Computed values

[rev-vdW-DF2] layer of atomic O on the N-terminated ε-TaN(10-11) surface, 9.5 O atoms/nm² (remark: this method missed its lab check on pure metals; the layer reconstructs the surface, and other reconstructions may be lower; metastable, as a structure with a displaced host atom lies lower): mean adsorption energy per O atom (O taken from gaseous H2O minus H2, negative if exothermic) = -1.33 eV
[r2SCAN+rVV10 on rescaled rev-vdW-DF2 geometries] a layer of atomic O on the Ru(10-11) surface, 10.6 O atoms/nm² (remark: the same calculation in rev-vdW-DF2 missed its lab check on pure metals): mean adsorption energy per O atom (O taken from gaseous H2O minus H2, negative if exothermic) = -0.22 eV